Simulation summary

## Hf2TiN2O3 (space group Amm2), neutral Hf vacancy (site 1 of 3), 48-atom cell, from the pure elements
HSE results
remark: doubtful: two programs disagree under PBEsol
defect formation energy: 13.24 eV

## CaLa2Pd2 (space group P4/mbm)
r²SCAN results
energy of formation: -0.68 eV/atom

## AgMnBr3 (space group C2/m), (110) face, 11.5 Å slab
SOGGA results
calculated band gap: 1.82 eV

## BiAs3S6 (space group P21/m), 2D sheet, number of layers: 1
optB86b-vdW results
calculated band gap: 0.81 eV

## La2Ni3Ge (space group P-6m2), (11-20) face, 4.1 Å slab
GGA-PBEsol results
density of states within about 0.2 eV of the Fermi level: 0.883 states/eV per atom

## Nb6Mo5Ge (space group C2/m), neutral antisite Ge on the Mo sublattice (site 2 of 3), 24-atom simulation cell
r²SCAN results
density of states within about 0.4 eV of the Fermi level: 0.559 states/eV per atom

## Sr2PdIn2 (space group C2/m), (010) face, 8.8 Å slab
r²SCAN results
work function: 3.13 eV

## Y2Pt6P (space group C2/m)
HSE results
energy of formation: -1.15 eV/atom

## Ti2CuAl4 (space group R3m), (11-20) face, 7.0 Å slab
r²SCAN results
calculated band gap: 0.00 eV

## ordered Ga0.7Al0.3 (space group C2/m)
r²SCAN results
density of states within about 0.2 eV of the Fermi level: 0.345 states/eV per atom

## Ca2PtAl3 (space group R-3m), substitutional Mg on the Ca site, dopant: Mg, 12.5%
r²SCAN results
density of states within about 0.4 eV of the Fermi level: 0.403 states/eV per atom

## Y4SiAs2Se (space group I-4m2)
HSE results
density of states within about 0.4 eV of the Fermi level: 0.119 states/eV per atom

## orthorhombic SrZrO3 (space group Pnma), substitutional Sc on the Sr site, 1 out of 8
r²SCAN results
lattice constant a: 5.831 Å
lattice constant b: 8.150 Å
lattice constant c: 5.735 Å
mean distance from the doped site to its 8 nearest neighbours: 2.476 Å
change in volume per atom: -1.867 %

## Hg2SiS4 (space group I-4), neutral antisite S on the Hg sublattice (site 2 of 2), 35-atom simulation cell
DD-PBE0 results
calculated widest gap near the Fermi level: 1.983 eV
calculated gap between filled and empty levels: 1.983 eV

## MgAg2Cu (space group Fm-3m), (110) face, 8.9 Å slab
r²SCAN results
remark: doubtful: the k-mesh, or the interpolation on it, may be too coarse
work function: 4.12 eV

## orthorhombic LaYO3 (space group Pnma), (001) face, 8.8 Å slab
r²SCAN results
ionization energy: 5.31 eV

## HfWCr4 (space group F-43m)
HSE results
density of states within about 0.4 eV of the Fermi level: 0.580 states/eV per atom

## YbAgO2 (space group R-3m)
WC results
density of states within about 0.4 eV of the Fermi level: 2.822 states/eV per atom

## InAl3GaSb5 (space group Cm)
HSE results
onset of strong absorption (10 per μm): 2.258 eV
reflectance at 589 nm: 37.57 %
refractive index at 589 nm: 4.143
refractive index at 193 nm: 0.921
extinction coefficient at 193 nm: 2.427

## SrPtZn (space group P-6m2)
r2SCAN+rVV10 results
energy of formation: -0.73 eV/atom

## Y2NiGe3 (space group P6/mmm), neutral Ge vacancy defect, vs. pure elements, 24 atoms/cell
SOGGA results
remark: doubtful: it includes the strain energy of another functional's geometry
defect formation energy: 2.31 eV

## Ti2VGe6 (space group C222), (001) surface, 13.4 Å film
HSE results
work function: 3.94 eV

## Cd5STeSe3 (space group Pm)
PET-OMat-S (machine-learned potential) results
transverse speed of sound in a polycrystal: 1.708 km/s
elastic Debye temperature: 183.1 K

## RuNi2Cu (space group R3m), (11-20) face, 5.1 Å slab
r²SCAN results
remark: doubtful
net moment: 0.73 μB/atom